Calculated properties

## AlGaNP [Pm], 1 + 1 superlattice
DFT-PBE results
mean shortest distance from Ga to any other atom: 2.068 Å
mean shortest distance from Al to any other atom: 1.963 Å